First-principles data

CsSn2F5 (space group I4/mmm) by rev-vdW-DF2 → volume per atom 18.6 Å³/atom
Ag2InBiCl6 (space group R3, rhombohedral), with the lattice vectors of Na2InBiCl6 by DFT-PBEsol (remark: without LO-TO splitting) → ω_max(Γ) 245 1/cm
MoW5Pt2 (space group C2/m, monoclinic) by HSEsol → D(E) averaged from about 0.4 eV below to about 0.4 eV above E_F 0.573 states/eV per atom, E_mix (ref. Mo3Pt and W3Pt, both P2/m) 1.025 meV atom⁻¹
Mg2LaCdP3 (space group P63/mmc, hexagonal), with the lattice vectors of Mg2LaZnP3 by hybrid DFT (HSE06) → lowest optical phonon frequency at Γ (imaginary shown as negative) -36.20 1/cm
SrCaFe4Ge4 (space group Cmmm, orthorhombic) by r2SCAN+rVV10 → volume per atom 18.0 Å³/atom
Sc5Ga3N8 (space group R-3m, rhombohedral), with the lattice vectors of Sc5Al3N8 by hybrid DFT (HSE06) → calculated minimum vertical band gap 2.686 eV
Zn2SSe (space group R3m), +2% biaxial strain in the (0001) plane, other dimensions held by MACE-MPA-0+D3(BJ) (machine-learned potential) → strain energy per atom 8.467 meV atom⁻¹, average in-plane stress (tensile positive) 3.051 GPa
VCr3W2 (space group Amm2) by DFT-PBEsol → volume per atom 13.0 Å³/atom
SbSO (space group I4/mmm, tetragonal) by r2SCAN+D3(BJ)-ATM → calculated E_gap 0.00 eV
CsNa2LaI6 (space group R3, rhombohedral) by DFT-PBEsol → elastic stiffness c33 15.87 GPa, elastic stiffness c44 4.17 GPa, polycrystalline Poisson's ratio ν (Hill average) 0.352, v_L (polycrystal) 1.962 km/s, polycrystalline shear wave velocity 0.938 km/s, θ_D from the mean sound velocity 89.11 K
GaAl2P2As (space group I-4m2, tetragonal), +4.5% [110] uniaxial strain, lateral dimensions fixed by LDA (VWN) → calculated E_gap 1.33 eV
3R-WS2, +2.4% [1-100] uniaxial strain, lateral dimensions fixed by GFN1-xTB (tight binding) (remark: doubtful: it relaxed to a cell whose proportions differ from the given one's by over 8%) → strain energy per atom 5.983 meV atom⁻¹, uniaxial stress σ (positive in tension) 4.571 GPa
NiAuBi3 (space group P21/m), +6.75% shear strain between [010] and [001] by DFT (r2SCAN) (remark: without LO-TO splitting) → ω_max(Γ) 205 1/cm
YSbO4 (space group I41/a, tetragonal) by MACE-MPA-0 (machine-learned potential) (remark: without LO-TO splitting) → ω_max(Γ) 697 1/cm
Sr2ThLi2S5 (space group C2/m, monoclinic) by DFT-PBEsol → volume per atom 22.5 Å³/atom
CsSrCO3F (space group P-6m2, hexagonal) by PBEsol+D3(BJ) → conduction-band effective mass 0.51 m0